First-principles data

NbMoRuPt (Ama2)
functional: r2SCAN+SOC
volume: 16 Å^3/atom

LaBiO2Se (I4mm)
functional: r2SCAN
volume: 20 Å^3/atom

CsLiTe (P6̄m2)
functional: r2SCAN+D3(BJ)
calculated band gap: 2.4 eV

V₆Zn₂C (I4/mmm)
functional: PET-OMat-S (machine-learned potential)
volume: 13 Å^3/atom

AgCuIn2Se4 (I-4)
functional: r2SCAN
enthalpy of formation: -0.5 eV atom⁻¹

Ni₇Al (I4/mmm)
functional: EAM (force field)
remark: without LO-TO splitting
highest Γ-point phonon frequency: 362 cm⁻¹

TiAu₃ (R3̄m)
functional: optB88-vdW
density of states within about 0.4 eV of the Fermi energy: 1.191 states/eV per atom
spin polarization near EF: 47.85 %
maximum atom-resolved spin moment: 1.328 μ_B

Ti₄MoAl₃ (P4/mmm)
functional: PBEsol
volume: 16 Å^3/atom